TiTaW2 [F-43m] by TPSS -> near-Fermi-level density of states (DOS, window half-width ≈ 0.2 eV) 1.110 states/eV per atom, mean Fermi velocity ⟨vF⟩ 5.277 10⁵ m/s
Te2SbAsI2 [Pm] by rVV10 -> average volume per atom 36 Å³/atom
Sn6SiO8 [F-43m] by DFT (r2SCAN) -> unit cell dimension a 10.36 Å, mass density 5.190 g/cm3, average distance from each atom to its closest neighbor 1.938 Å
Sn2Sb3As3 [Fmm2] by r²SCAN+SOC -> near-Fermi-level density of states (DOS, window half-width ≈ 0.4 eV) 0.384 states/eV per atom